First-principles data

monoclinic NbSn2S6 in C2/m (constrained to the VSn2S6 lattice) was studied in r2SCAN, where its density of electronic states g(E) within roughly 0.2 eV on either side of the Fermi level equals 0.211 states/eV per atom.
rhombohedral CoPdGe2Si2 in R-3m was studied in MACE-MPA-0 (machine-learned potential), where its polycrystalline shear modulus in the Voigt-Reuss-Hill approximation equals 28.49 GPa, its Hill-averaged Young's modulus equals 79.52 GPa, its c11 equals 153.2 GPa, its c12 equals 96.70 GPa, its c13 equals 122.5 GPa and its c33 equals 173.8 GPa.
Within PBEsol, cubic TiCoPtAl in F-43m (uniaxial strain ∥ [001]: -2.4%) is found to have a mass density of 10.05 g/cc, an average nearest-neighbor distance ⟨dNN⟩ of 2.604 Å, a shortest Ti–X distance (X in the first shell) of 2.604 Å, a longest Ti–X distance (X = first-shell neighbor) of 2.604 Å and a mean transverse strain ε_trans of 1.097 %.
Within PBEsol, monoclinic CuInW2Se8 in C2/c is found to have a density of electronic states g(E) within roughly 0.4 eV on either side of the Fermi level of 0.443 states/eV per atom.